First-principles data

trigonal ZnBN (P-3m1, No. 164) | r2SCAN | total magnetic moment per atom: 0.00 μB per atom
tetragonal Ba-Ca-Hg compound Ba2CaHg2 (I4/mmm, No. 139) | r2SCAN, from the optical spectrum | Drude plasma frequency: 3.43 eV